Compound & Symmetry & Case & Functional & Remark & Result \\
\hline
CuAu-I GaAlAs$_{2}$ & - & substitutional Fe impurity at the Al site (Fe$_\text{Al}$), chemically ordered alloy & HSE06 & - & r$_{min}$(Fe–As), charge state q = 0 2.44 Å; magnitude of the Fe displacement from its lattice site for defect charge 0 0.01 Å; r$_{min}$(Fe–As), charge state q = -1 2.46 Å; magnitude of the Fe displacement from its lattice site for defect charge -1 0.01 Å \\
β-Si$_{3}$N$_{4}$(0001) functionalized with NH$_{2}$ at 6.0/nm² and NH at 6.0/nm² & - & band of the Ru-N stretch of NH bonded to Ru and Si (mixed with the skeletal bend at Si bonded to four N; one mode per cell) at the reacting site after the step N-H* + Ru(EtCp)(dmpd) → N-Ru(EtCp)* + Hdmpd (dmpd = 2,4-dimethylpentadienyl), slab model with a cell area of 1.5 nm² & rev-vdW-DF2 & the product may have lower forms & average bond length for the stretching mode 1.938 Å \\
10-cation-layer free-standing slab of F-43m zinc blende GaN bounded by (110) faces & - & indexed using lattice parameters 4.5, 4.5 and 4.5 Å, 2×2 simulation cell, 3 HF per 57 Å² added to each of the two surfaces & r2SCAN+rVV10 & not checked against measurements & surface stress along the 6.37 Å cell edge (tensile positive) -0.86 N/m; surface stress component perpendicular to the 6.37 Å axis (positive in tension) -0.29 N/m; absolute in-plane shear surface stress parallel to the 6.37 Å cell edge 0.01 N/m \\
N vacancy near the pseudomorphic Al$_{0.5}$Ga$_{0.5}$N/GaN(0001) interface & - & depth 0.9 Å in GaN, interface 2 = N-polar (000-1) GaN meeting Al$_{0.5}$Ga$_{0.5}$N, 1 Al + 3 Ga nearest neighbours & HISS & one site in one model; shallow levels aren't counted & stable charge state at the VBM of GaN 3 e; q (E$_{F}$ at GaN CBM) -1 e \\
HfZrO$_{4}$ (HZO) & Pc, no. 7 & vacancy–Ta defect pair (V$_\text{O}$–Ta$_\text{Hf}$), polar orthorhombic phase, Hf and Zr in alternate (001) planes, charge -2, spin 1/2, on the O site with 1 Hf and 2 Zr at a mean 2.11 Å, about C1 symmetry, nucleus: Ta with 5 O at 2.04 to 2.38 Å and 1 Zr at 2.83 Å, part of the defect and with the most spin & HSE06 & - & Voronoi atomic spin population ρ 0.623 electrons; atomic s spin population ρ$_{s}$ (PAW sphere) 0.119 electrons; N$_{d}$↑ − N$_{d}$↓ in the atom's PAW sphere 0.543 electrons; atomic f spin population ρ$_{f}$ (PAW sphere) 0.002 electrons \\
amorphous HfO$_{2}$ film on amorphous In$_{2}$O$_{3}$ & - & In atom (bonded to 5 O at 2.07 to 2.24 Å; 3.1 Å from the defect's centre; 3.3 Å into the amorphous In2O3 from the interface) at an O vacancy with added N (charge +4; spin moment 1 μB; 0.3 Å into the amorphous In2O3 from the interface) in a stack & HSE06 & one small model of the interface; includes a wider rearrangement of the stack; atoms move off their sites & ground-state IAO charge of In 1.24 e \\
phosphorus on the silicon site near the Si$_{4}$O$_{5}$N$_{2}$/silicon(001) interface & - & at a depth of 3.5 Å in the Si from interface 1 & HISS & one site in one model; shallow levels aren't counted & stable charge q for E$_{V}$ ≤ E$_{F}$ ≤ E$_{C}$ of Si 1 e \\
bare Si(100) p(2×2) surface with tilted dimers & - & C atom (bonded to H and 2 C, and to Si of the surface) of intact adsorbed Pt(MeCp)Me3, coverage = 0.85/nm2 & r2SCAN ΔSCF on r2SCAN+rVV10 geometries & not checked against measurements; partly dissociated, with a bond stretched by over 18%; at best metastable, as a reacted form is lower & core-level C 1s binding-energy shift (relative to C bonded to H, 2 C and Pt in gaseous Pt(MeCp)Me3, 1.41, 1.43 and 2.33 Å from its heavy neighbours) -0.82 eV; initial-state part of the C 1s shift (relative to C bonded to H, 2 C and Pt in gaseous Pt(MeCp)Me3, 1.41, 1.43 and 2.33 Å from its heavy neighbours) 0.59 eV \\
hydroxylated monoclinic HfO$_{2}$(-111) with 2.3×10¹⁴ cm⁻² terminal and 2.3×10¹⁴ cm⁻² bridging OH groups & - & reaction O-Si(OEt)3* + H2O → O-Si(OH)(OEt)2* + EtOH (co-reactant's ligand exchange; following O-H* + Si(OEt)4 → O-Si(OEt)3* + EtOH; the grafted Si is bonded to two O of the surface), 1.31 nm² simulation cell & ωB97M-V//r2SCAN+rVV10 & not checked against measurements & ΔE$_{ads}$ before reaction (negative if bound) -1.37 eV; reaction energy ΔE, separated reactants → separated products, at the most favorable site found 0.12 eV \\
reaction Ir(MeCp)(cod)* → Ir(MeCp)* + cod* on Ir(111) precovered with 0.6 (MeCp) per nm² & - & 1.61 nm² cell, cod: 1,5-cyclooctadiene & rev-vdW-DF2 & this method missed its lab check on clean surfaces' barriers; DFT didn't follow the whole path & forward activation barrier from the adsorbed reactant 1.87 eV; E$_{a}$,app (from the gas-phase reactant) 0.71 eV \\
AuAl$_{2}$ (purple plague) & Fm-3m, no. 225 & vacancy-mediated migration of Mn, substitutional on the Al site, paired with an Al vacancy, chemical potentials limited by the elemental phases or spontaneous vacancy formation, competing compounds neglected & RPBE on r2SCAN geometries & the same calculation in r2SCAN missed its lab check; diffusion in real samples may be far faster & E$_{a}$ for diffusion, equilibrium c$_{v}$, Au-rich 1.70 eV; E$_{a}$ for diffusion, equilibrium c$_{v}$, Al-rich 2.32 eV \\
alpha-quartz germania & P3$_{1}$21, no. 152 & H–vacancy defect pair (H$_\text{i}$–V$_\text{Ge}$), charge -1, C1 symmetry, local vibrational mode: the 2nd highest of 5, a bend or wag of H across its bond to O & r²SCAN & - & wave number within the harmonic approximation 1236 1/cm; harmonic vibrational frequency (72-site supercell, single k-point) 1243 1/cm; harmonic vibrational frequency with ¹⁸O substituted for ¹⁶O at an O site 1.02 Å from the defect H atom 1232 1/cm \\
corundum (aluminum oxide) & - & F–C defect pair (F$_\text{O}$–C$_\text{O}$), charge -3, C1 symmetry, local vibrational mode: the 2nd highest of 2 & HSE06 at r2SCAN's lattice & its lab check passed, but had no case like this; may lie within the host's longitudinal optical band & harmonic vibrational frequency (80-site supercell, single k-point) 908 1/cm \\
reaction Ru(dmbd)(CO)3* + O* → Ru(CH3C(CH2)C(CH2)CH2)(CO)3* + OH* on Ru(10-15) & - & dmbd: 2,3-dimethylbutadiene & rev-vdW-DF2 & this method puts whole depositions too far uphill & reaction energy for separately adsorbed reactants and products 0.17 eV \\
Pca2_1 HfO$_{2}$:Ca with 3.12% Ca on the cation sublattice and 1.56% compensating plus 1.56% uncompensated V_O on the O sublattice & - & zero external stress, random alloy modelled by one Hf$_{31}$CaO$_{62}$ SQS & HSE06 & not checked against measurements & mean static relative permittivity at constant strain 20.9; average high-frequency dielectric constant ε$_{∞}$ 4.50; static dielectric tensor component ε$_{11}$ at fixed strain, with 1 along the long axis a 18.4; κ along b (static, fixed strain) 22.1; static relative permittivity ε$_{r}$ along the polar c-axis at constant strain 22.1 \\
clean GaP(110) surface & - & etch step (*P)2(*PH)GaCl → the surface without it + GaCl(g) (GaCl leaving; once the site has reacted with 1 HCl), in-plane supercell area: 1.25 nm2 & HSE06-D3(BJ)//r2SCAN+rVV10 & not checked against measurements; a spin crossing wasn't calculated; it's only for a move to another site; the saddle may be that of another motion & overall activation energy with desorption included, taken as the largest climb from any state to a later one 3.47 eV \\
h-boron nitride & - & H–Si defect pair (H$_\text{i}$–Si$_\text{B}$), at the measured lattice, charge 0, atom: Si with 1 H at 1.44 Å and 3 N at 1.68 Å, part of the defect & PBEsol ΔSCF on r2SCAN geometries & such values missed their lab check; the frozen core may make Si's shifts 10 to 20% too large & Si 2p core-level binding energy shift relative to substitutional Si on the B site in charge state +1 -2.12 eV \\
interstitial H near the Si(001)/HfO$_{2}$ interface & - & 0.5 Å into the Si from interface 2, the lower (001) face of Si against HfO2, bonded to 1 O at charge +1, bonded to 2 Hf at charge -1 & HSE06 & one site in one model; one charge is only metastable; its depth differs with its charge; this method missed its lab check; includes rebonding & vertical charge transition level above the Si VBM (charge 0 → -1) 0.90 eV; Franck-Condon relaxation energy in charge state -1 after the vertical transition from 0 1.44 eV; mass-weighted displacement ΔQ between charge states 0 and -1 25.2 amu^½ Å \\
interstitial H near the interface of Al2O3 on Al0.25Ga0.75N(0001) & - & 2.4 Å into the Al0.25Ga0.75N from interface 2, the N face, (000-1), of Al0.25Ga0.75N against Al2O3, bonded to 1 N at charge +1, bonded to 2 Al + 1 Ga at charge -1 & HSE06 & one site in one model; one charge is only metastable; this method missed its lab check & ε(+1/0) − E$_{VBM}$, Al$_{0.25}$Ga$_{0.75}$N 4.61 eV; CTL (+1/0) depth below the Al$_{0.25}$Ga$_{0.75}$N CBM -0.90 eV; +1/0 CTL referenced to the VBM of amorphous Al$_{2}$O$_{3}$ 5.65 eV; (+1/0) charge transition level below the CBM of amorphous Al$_{2}$O$_{3}$ -0.21 eV \\
low-density a-InGaZnO$_{4}$ (ρ = 5.24 g/cm³) & - & O atom (bonded to 1 In, 1 Ga and 2 Zn; 3.17 Å from the defect) at an O vacancy with one H 4.2 Å away (charge -1; as H on metal; the missing O was bonded to 2 In and 1 Zn; the metals nearest to the vacant site are In at 1.6 Å, In at 1.8 Å, Zn at 2.2 Å, Zn at 2.6 Å and In at 3.4 Å) & r²SCAN & such values missed their lab check; a learned potential made the glass; metals trap two of the electrons, and in HSE06 such forms are almost never as stable as charge +1 & ¹⁷O C_Q 3.12 MHz; quadrupolar asymmetry 0.55 \\
adsorbed BF$_{3}$ on bare Cu(100) & - & molecularly adsorbed at 0.99 per nm² & rev-vdW-DF2 & the same calculation in r2SCAN+rVV10 missed its lab check & adsorption energy, defined as E(adsorbate/surface) − E(surface) − E(free adsorbate) -0.17 eV \\
TS1, in water, for the OH⁻ anion, accompanied by N(CH$_{3}$)$_{4}$⁺, cleaving the Ge-Si bond of Ge(SiH$_{3}$)$_{3}$-SiH$_{3}$ (SiGe cluster model) & - & 3 further explicit waters, etchant at 1 mol/L, its parts already together, direct path with no adduct; at this point: Ge-O forms and Ge-Si breaks & ωB97M-V/SMD//B3LYP-D4 & - & Ge-Si WBO (bond to leaving group) 0.78; IAO charge on the central Ge atom -0.03 e; IAO charge on the leaving Si 0.18 e; Wiberg index for the partially formed Ge-O bond 0.22 \\
amorphous Ga-Zn oxide (Ga:Zn = 2:1) & - & O atom (bonded to 2 Ga and 1 Zn; 2.76 Å from the defect) (the lower in coupling of 2 such) at an O vacancy with one H 3.6 Å away (charge -1; as H on metal; the missing O was bonded to 2 Ga and 1 Zn; the metals nearest to the vacant site are Ga at 1.5 Å, Ga at 1.6 Å, Zn at 2.1 Å, Ga at 3.2 Å and Ga at 3.2 Å) & r²SCAN & such values missed their lab check; a learned potential made the glass; metals trap two of the electrons; includes a lasting rearrangement of the glass & ¹⁷O C_Q 5.19 MHz; quadrupolar asymmetry 0.73 \\
gas-phase dissociation Zr(OMe)4(NHMe2) → Zr(OMe)4 + HNMe2 & - & - & r2SCAN-D4//ωB97X-D3(BJ) & not checked against measurements & bond dissociation energy at 0 K 0.70 eV \\
holmium-doped ZrO$_{2}$, monoclinic P21/c polymorph, 12.5% cation-site substitution, 3.12% of O sites vacant as compensation & - & zero external stress, random alloy modelled by one Zr$_{28}$Ho$_{4}$O$_{62}$ SQS & LDA & not checked against measurements; a more distorted form of the stress-free polar phase is lower & ΔE vs. Pca2_1 -31.5 meV per formula unit \\
solid Cd(C8H18O4)(hfac)2 (C8H18O4 has SMILES COCCOCCOCCOC) & - & molecular crystal, Pna2₁ symmetry, Z = 4 per primitive cell & r2SCAN+rVV10//rev-vdW-DF2 & the same calculation in rev-vdW-DF2 missed its lab check on differences between like compounds & static sublimation energy without vibrational contributions 156.5 kJ mol⁻¹; sublimation enthalpy ΔH$_{sub}$ at 298 K 150.8 kJ mol⁻¹ \\
a-GaZnO (Ga:Zn = 5:1) & - & Zn atom (bonded to 4 O at 1.90 to 2.01 Å), defect-free, melt-quenched sample 3 & HSE06 on r2SCAN geometries & such values missed their lab check; a learned potential made the glass & ⁶⁷Zn quadrupolar coupling constant C_Q 24.3 MHz \\
H interstitial near the SiO$_{2}$/GaN(1-100) interface & - & z = 4.6 Å into a-SiO$_{2}$ (z = 0 at interface 1), nearest bonded atoms 1 O at q = +1 and 1 Si at q = -1 & HSE06 & one site in one model & total spin magnetic moment (q = 0) 1 μ_B; IAO charge of the H atom, charge state 0 0.01 e; Hirshfeld spin on the main spin-bearing atom, H, q = 0 0.87 μ_B \\
alpha-AlF$_{3}$ (01-12), 6-fold coordinated site & - & reaction Al(C2H5)* + F* + C2H6(g) → Al(C2H5)2* + HF(g) at a top Al atom (originally bonded to 6 F), in-plane supercell area: 1.92 nm2 & RPBE//r2SCAN+rVV10 & not checked against measurements; a state may be metastable & reaction energy of the ligand's uptake 3.56 eV \\
reaction Hf(N(CH3)2)3(Cp)* → Hf(cyclo[CCHCHCHCH])(N(CH3)2)3* + H* on Hf/N-terminated HfN(100) & - & - & rev-vdW-DF2 & this method puts whole depositions too far uphill; an adsorbate's ring lies on the surface, and has nearly left its metal & reaction energy for separately adsorbed reactants and products -1.26 eV \\
H$_{3}$O⁺-mediated In–N bond hydrolysis in In(OH)$_{2}$(H$_{2}$O)–NH$_{2}$ (InN cluster model) in aqueous solution & - & reactants plus 3 explicit H2O, etchant conc. 1 M, hydrolysis route & r2SCAN-D4/SMD//B3LYP-D4 & this method missed its lab check; the change with temperature is unreliable; the metal has fewer neighbors than in many solids, so may react far more easily than its film; the metal may hold too few waters; ωB97M-V's barriers on metals are below measured ones & common logarithm of the transition-state theory (TST) rate per bond per second in 1 molar etchant at 80 °C 4.3; common logarithm of the transition-state theory (TST) rate per bond per second in 1 molar etchant at 160 °C 5.9 \\
quartz (silica) & P3$_{2}$21, no. 154 & Mg–Mg defect pair (Mg$_\text{Si}$–Mg$_\text{Si}$), charge -1, spin 1/2, about C1 symmetry, nucleus: Si with 4 O at 1.60 to 1.70 Å, 2.63 Å from the atom with the most spin & HSE06 & the isotropic part lacks core polarization & ²⁹Si HFC A$_{xx}$ (principal value of smallest magnitude) 7.94 MHz; ²⁹Si hyperfine parameter A$_{2}$ (principal values ordered by magnitude) 9.83 MHz; largest-magnitude principal value of the ²⁹Si hyperfine tensor 10.4 MHz \\